Computed values

optPBE-vdW gives Sr4PBiO [I4mm] a mean atomic volume of 29.8 Å³/atom.